Simulation summary

Q: What does RPBE//rev-vdW-DF2 give for the elementary step CF* -> C* + F* on the Ir(100) surface?
A: The activation barrier from the adsorbed reactant is 1.34 eV.

Q: What does r²SCAN+rVV10//rev-vdW-DF2 give for the reaction Rh(EtCp)(chd)* → Rh(cyclo[CH2CHCHCHCHCH])(EtCp)* + H* on Rh(111) precovered with 7.6 O per nm² (1.57 nm² cell, chd: 1,3-cyclohexadiene) (remark: the same calculation in rev-vdW-DF2 missed its lab check on clean surfaces' barriers; the energy of spin polarization is rev-vdW-DF2's; the layer rearranges into a lower form than its reference; includes a transfer of charge that depends on the cell, and is probably overstated; the layer has a lower arrangement that the search missed; counts from the reactant's rearranged layer; the top may be too high, as its layer is in a higher form than the reactant's; the search may have missed a lower arrangement of the layer; the slab's lower magnetic state isn't used)?
A: The activation barrier from the adsorbed reactant is 0.17 eV.